First-principles data

junction between LaAl0.5Y0.5O3 and KNbO3, pseudomorphic on KNbO3(001) by a dielectric-dependent hybrid with spin–orbit coupling → VBO (LaAl0.5Y0.5O3 − KNbO3) -0.163 eV, calculated bandgap of LaAl0.5Y0.5O3 6.745 eV, calculated bandgap of KNbO3 2.889 eV
junction between ZnO and Mg0.0625Cd0.25Zn0.6875O, pseudomorphic on ZnO(0001) by HSE06 with spin–orbit coupling (remark: this method failed a lab check: barrier for holes) → VBO (ZnO − Mg0.0625Cd0.25Zn0.6875O) -0.043 eV
Al0.4375Ga0.5625N/In0.0625Al0.6875Ga0.25N on AlN(10−10) by HSE06 with spin–orbit coupling (remark: this method failed a lab check: barrier for holes) → VBO (Al0.4375Ga0.5625N − In0.0625Al0.6875Ga0.25N) 0.059 eV
junction between SrHfO3 and AgNbO3, pseudomorphic on KNbO3(001) by a dielectric-dependent hybrid with spin–orbit coupling → VBO (SrHfO3 − AgNbO3) -1.181 eV, calculated bandgap of SrHfO3 6.318 eV, calculated bandgap of AgNbO3 2.237 eV
junction between PbZr0.5Hf0.5O3 and LaLuO3, pseudomorphic on PbZr0.5Hf0.5O3(001) by a dielectric-dependent hybrid with spin–orbit coupling → VBO (PbZr0.5Hf0.5O3 − LaLuO3) 0.342 eV, calculated bandgap of PbZr0.5Hf0.5O3 3.490 eV, calculated bandgap of LaLuO3 6.608 eV
Al0.3125Ga0.6875N/Al0.4375Ga0.5625N on GaN(0001) by HSE06 with spin–orbit coupling (remark: this method failed a lab check: barrier for holes) → VBO (Al0.3125Ga0.6875N − Al0.4375Ga0.5625N) 0.041 eV
junction between In0.3125Al0.6875P and ZnSe, pseudomorphic on GaAs(110) by HSE06 with spin–orbit coupling → VBO (In0.3125Al0.6875P − ZnSe) 0.203 eV, calculated bandgap of In0.3125Al0.6875P 2.172 eV, calculated bandgap of ZnSe 2.318 eV
PbHf0.25Ti0.75O3/Ba0.5Sr0.5Zr0.25Ti0.75O3 on SrTiO3(001) by a dielectric-dependent hybrid with spin–orbit coupling → VBO (PbHf0.25Ti0.75O3 − Ba0.5Sr0.5Zr0.25Ti0.75O3) 1.212 eV, calculated bandgap of PbHf0.25Ti0.75O3 2.447 eV, calculated bandgap of Ba0.5Sr0.5Zr0.25Ti0.75O3 3.615 eV